Calculated properties

## In-substituted wurtzite GaN (33.3% cation-site substitution), unstressed, disorder represented by a single Ga$_{32}$In$_{16}$N$_{48}$ quasirandom cell
DFT (r2SCAN) results
remark: not checked against measurements
lattice parameter a: 3.304 Å
c: 5.361 Å

## amorphous SiO$_2$ with a methylated surface, used as a model of SiOCH, having 2.8 Si-CH$_3$ and 1.4 OH per square nanometer, reaction [C5H9O2]* + Ru(tmm)(CO)3 → [C5H9O2]Ru(tmm)(CO)2* + CO (Ru(tmm)(CO)3 = tricarbonyl(trimethylenemethane)ruthenium) at a full inhibitor layer of pivalic acid (bound by tBuCOOH + OH* → C5H9O2* + H2O; 0.7 per nm²), supercell area of 1.45 nm²
r2SCAN+rVV10 results
remark: an unconfirmed saddle; one patch of a glass that a learned potential made; the slab may have a lower form
TS bond length of the reacting Ru–O pair: 2.85 Å
TS bond length of the reacting Ru–C pair: 3.04 Å

## gaseous PbH⁺, singlet, cation of: lead monohydride
ωB97X-D3(BJ) results
Hirshfeld partial charge on lead: 1.08 e
Hirshfeld partial charge on hydrogen: -0.08 e

## L12 ScAl$_3$ (Pm-3m, No. 221), Ti dopant on a Sc site
DFT (PBEsol) results
remark: not checked against measurements
one third of the trace of the isotropic elastic dipole tensor, Tr(P)/3 (positive if the defect expands the lattice): -3.8 eV

## 4H-SiC (P6$_3$mc, No. 186), pair made of an As dopant on a Si site and a C vacancy defect, 4H polytype, charge 0, spin 1/2, on the hexagonal site of Si and the quasi-cubic site of C, about Cs symmetry, nucleus: Si with 4 C at 1.88 to 1.89 Å, 3.05 Å from the atom with the most spin
hybrid DFT (HSE06) results
remark: the isotropic part lacks core polarization
smallest-magnitude principal value of the ²⁹Si hyperfine tensor: -23.6 MHz
intermediate-magnitude principal value of the ²⁹Si hyperfine tensor: -23.8 MHz
²⁹Si principal hyperfine coupling constant of largest magnitude: -32.3 MHz

## freestanding (110)-oriented tetragonal ZrO$_2$ (P42/nmc) thin film with a thickness of 6 cation layers, indexed in a 3.6 × 3.6 × 5.2 Å basis, double-sided replacement of oxygen with NH, 1 per side per 26 Å² cell
r2SCAN+rVV10 results
remark: not checked against measurements; it may have no barrier to the lower form; sensitive to the arrangement of H; only metastable; the k-mesh can miss a band edge
average ionization potential of the two surfaces: 5.78 eV
electron affinity referenced to the mean vacuum level of the two surfaces: 2.90 eV
calculated E$_g$ (counting any surface states): 2.9 eV

## gas-phase reaction cyclo[C(CH3)(SiH3)CHCHCHCH] → cyclo[CH(CH3)CHCHCHCH] + SiH2
rev-vdW-DF2//PBE0-D3(BJ) results
remark: not checked against measurements
heat of reaction, ΔH, at 298 K: 241.1 kJ/mol

## SiO$_2$/Si(001) (model 4), O atom (bonded to 2 Si at 1.63 to 1.66 Å with an angle of 133°; 1.2 Å into the Si from the interface) in a stack
HSE06 ΔSCF results
remark: atoms' shifts narrowly missed their lab check; one small model of the interface; includes this model's interface dipole
O 1s BE shift (reference: mean peak position inside the amorphous SiO$_2$ film): -1.28 eV

## the reaction AlH(CH3)Cl* → AlHCl* + CH3* on Al/Ni-terminated NiAl(110)
harmonic transition-state theory on optB88-vdW//rev-vdW-DF2 results
remark: the same calculation in rev-vdW-DF2 missed its lab check on barriers
log10 of the forward rate constant in s⁻¹ at 200 °C: 3.9
log10 of the forward rate constant in s⁻¹ at 300 °C: 5.3
log10 of the forward rate constant in s⁻¹ at 400 °C: 6.3
log₁₀(k_−1/s⁻¹), reverse step, per site with θ = 1 for each reacting adsorbate, T = 300 °C: 12.3
log₁₀ of the surface reaction probability per collision from the gas phase at 300 °C: 0.0

## isolated neutral V–Lu atom pair, zero of energy at infinitely separated atoms, lowest electronic state obtained
scalar-relativistic PBE0 results
remark: not checked against measurements
interaction energy at a separation of 2.2 Å: -0.896 eV

## amorphous gallium zinc oxide with an atomic Ga:Zn ratio of 1:2, O atom (bonded to 1 Ga and 3 Zn at 1.86 to 2.21 Å), non-defective cell, melt-quench realization 2
HSE06 on r2SCAN geometries results
remark: such values missed their lab check; a learned potential made the glass
nuclear quadrupole coupling constant C_Q of ¹⁷O: 1.86 MHz

## gas-phase reaction SiH3(NSi2H6) → SiH2 + disilazane, NSi2H6: disilylamido
r2SCAN-D4//PBE0-D3(BJ) results
remark: not checked against measurements
ΔrH(298 K): 301.3 kJ/mol

## O$_2$ as a molecular interstitial in an amorphous oxide with cation composition In:Ga = 1:2, mean of void-adjacent sites
DD-PBE0 results
remark: a learned potential made the glass; not checked against measurements, and a related check on crystals missed
correlation energy U: 0.32 eV

## adsorbed Mn cluster of size n = 4 on Ru(0001), minimum-energy piled-up or vertical arrangement
r2SCAN+rVV10 results
shortest Mn-Mn bond length in the cluster: 2.62 Å
shortest bond length to surface Ru: 2.50 Å
q$_B$(cluster): 1.40 e
net Hirshfeld spin moment of the cluster: 0.4 Bohr magnetons
cluster–substrate binding energy excluding the relaxation of the detached cluster (positive = bound): 8.90 eV

## Ta substituting for Mo at the (112)[1-10] symmetric tilt grain boundary in C11b MoSi2, 1.22 solute atoms per nm²
DFT (PBEsol) results
remark: not checked against measurements
lowest segregation energy relative to the same kind of site in bulk MoSi$_2$ (negative if bound): -0.70 eV

## the reaction Ir(Me-amd)* + H* → Ir* + HMe-amd* on Ir(111), HMe-amd: N,N'-dimethylacetamidine, Me-amd: N,N'-dimethylacetamidinate
harmonic transition-state theory on RPBE//rev-vdW-DF2 results
remark: the saddle is only one stage's, and another may be higher; DFT didn't follow the whole path
log10 of the forward rate constant in s⁻¹ at 200 °C, per site at unit coverages: -10.1
log10 of the forward rate constant in s⁻¹ at 300 °C, per site at unit coverages: -6.4
log10 of the forward rate constant in s⁻¹ at 400 °C, per site at unit coverages: -3.8
log₁₀(k_−1/s⁻¹), reverse step, per site with θ = 1 for each reacting adsorbate, T = 300 °C: 8.8

## rhombohedral Ba-Cu-Ga compound BaCu$_2$Ga (R-3m, No. 166)
RPBE results
a-axis length of the hexagonal cell: 4.387 Å
c (hexagonal axes): 17.312 Å

## reaction MoF5(g) + 5/2 H2(g) → Mo(s) + 5 HF(g)
RPBE//rev-vdW-DF2 results
remark: this method missed its lab check, putting depositions too far uphill
reaction energy (electronic): 0.67 eV
Gibbs free energy of reaction at 200 °C and 1 bar partial pressure of each gas: 0.04 eV
Gibbs free energy of reaction at 300 °C and 1 bar partial pressure of each gas: -0.16 eV
Gibbs free energy of reaction at 400 °C and 1 bar partial pressure of each gas: -0.36 eV

## isolated neutral P–Xe atom pair, zero of energy at infinitely separated atoms, lowest electronic state obtained
scalar-relativistic PBE0 results
remark: not checked against measurements
interaction energy at a separation of 3.25 Å: 0.150 eV
interaction energy at a separation of 3.5 Å: 0.060 eV
interaction energy at a separation of 3.75 Å: 0.020 eV

## amorphous In-Ga oxide (In:Ga = 1:1), Ga atom (neighbours O at 1.82, 1.88, 1.94, 2.00 and 2.01 Å; nearest metal Ga at 2.99 Å; 2.38 Å from the defect) at interstitial H (charge +1; as a hydroxyl; nearest metals Ga at 2.4 Å, Ga at 2.5 Å, In at 2.5 Å, In at 2.6 Å and Ga at 3.1 Å)
HSE06 on r2SCAN geometries results
remark: such values missed their lab check; a learned potential made the glass
NQCC C_Q for Ga-71: -18.2 MHz
EFG asymmetry parameter η: 0.46

## Si dangling bond (three C back bonds) near the interface of SiO$_2$ with the polar faces of 4H-SiC, 0.8 Å into the 4H-SiC from interface 1, the Si face, (0001), of 4H-SiC against SiO2, total charge 0, reaction: Si• + NH3 → Si-NH2 + H
HISS results
remark: one path at one site in one model; an end point may not be fully relaxed; more than one step, with one saddle converged; not checked against measurements
energy of the transition state with respect to the neutral dangling bond plus free NH$_3$: 2.64 eV

## gas-phase reaction cyclo[C(CH2)CHCHCHCH] → cyclo[C(CH)CHCHCHCH] + H
rev-vdW-DF2//PBE0-D3(BJ) results
heat of reaction, ΔH, at 298 K: 463.7 kJ/mol

## w-ZnO with 2.08% S on the anion sublattice, Zn$_{48}$O$_{47}$S periodic cell, no epitaxial constraint, relaxed lattice
hybrid DFT (HSE06) results
remark: the same calculation in r2SCAN+rVV10 missed its lab check
ordinary component of the high-frequency dielectric tensor, E ⊥ c: 3.77
optical dielectric constant along the c-axis: 3.84

## hydroxylated monoclinic HfO2(-111), with 2.3 terminal OH and 2.3 bridging OH per nm², surface O atom (bonded to 2 Hf, and to Hf of the adsorbate; 0.7 Å below the adsorbate-free surface's top heavy atom) beside the adsorbed product of the step O-H* + O-Hf(C5H5)(NMe2)2* → (O)2Hf(C5H5)(NMe2)* + HNMe2 (earlier: HfCp(NMe2)3 binds at O-H and loses NMe2 as HNMe2), coverage 0.76 per nm²
r2SCAN on r2SCAN+rVV10 geometries results
remark: the product may have lower forms
ground-state Bader charge of O: -1.28 e
net Bader charge of the core-ionized oxygen atom, core-hole charge included: -0.78 e